First-principles data

Q: What does HSE06 give for KZn₂BSe₃Cl₂ [R32]?
A: The calculated VBM–CBM gap is 3.53 eV.

Task: estimate the optB86b-vdW result for Hg₂Cu₃S₅ [R3m].
Answer: calculated VBM–CBM gap 0.00 eV

Q: What does PBEsol give for Ti2Al3 [Fdd2]?
A: The wavenumber of the lowest-lying optical phonon at the Brillouin zone centre (negative if imaginary) is 86.93 cm^-1, the electron-phonon coupling constant λ is 0.238 and the electron MFP at room temperature is 6.291 nm.

Task: estimate the PET-MAD-S 1.6 (machine-learned potential) result for K₂ZnSnBi₂ [P3m1] (remark: doubtful: the cell is unstable against strain in DFT).
Answer: B0 19 GPa

Task: estimate the MS2 result for AgAlSeS [I212121].
Answer: formation enthalpy -0.72 eV per atom

Q: What does r2SCAN give for B₇N₆Sb [R3m]?
A: The formation enthalpy is -0.67 eV per atom.

Q: What does HSE06 give for AlSiS3 [P-31m]?
A: The theoretical density is 2.614 g/cc, the mean nearest-neighbor separation is 2.202 Å, the lattice parameter a is 5.959 Å, the c-axis lattice parameter is 6.248 Å and the average nearest-neighbor distance for sulfur atoms is 2.151 Å.

Task: estimate the PBEsol result for KIF₂ [P6₃/mmc].
Answer: formation enthalpy -1.94 eV per atom